Calculated properties

perovskite ScVO3; DFT-HSE06; HSE06 bulk modulus 206 GPa; shear modulus calculated with the HSE06 hybrid functional 78 GPa; Young's modulus E from the HSE06 hybrid functional 207 GPa
As2 F2 Ga1 Li1 Sr2(101) surface in P-4m2, #115; DFT-r2SCAN (remark: may be polar); surface energy per unit area 0.8 J/m2
Cd1 Ge1 Li2 S4 in Pmn21, #31; an optimally tuned hybrid (PBE-based); tuned short-range exact-exchange mixing parameter 33.8 %; ⟨r²⟩ − ⟨r⟩² of the Wannier function used for tuning 1.88 Å²
YFe4B in P6/mmm, double counting: fixed, bands: r2scan, kelvin: 600; r2SCAN+DMFT at 600 K with a fixed double counting, paramagnetic; Eg (DMFT, paramagnetic) 0.0 eV; max. long-lived local moment mz (DMFT, PM phase) 1.60 μB; largest equal-time local moment along one axis in DMFT 2.25 μB
ZnVP2S6 in C2; r2SCAN+rVV10; max. atomic moment 2.34 μB; saturation magnetization 0.00 T; ferromagnetic stabilization energy relative to the lowest competing magnetic order -8 meV per magnetic atom
Ag2 Mg1 Se4 Sn1 in P-42m, #111; the RPA on formation and cohesion (on r2SCAN's orbitals); RPA cohesive energy 3.03 eV per atom
Li3AgSe2 in Ibam, (121) surface; DFT-r2SCAN; surface energy per unit area 0.3 J/m2
Mn3SnGe2 in P6/mmm; PBEsol+DMFT at 600 K with a fixed double counting, paramagnetic; Eg (DMFT, paramagnetic) 0.0 eV; largest equal-time local moment along one axis in DMFT 2.85 μB; DMFT persistent local moment 2.32 μB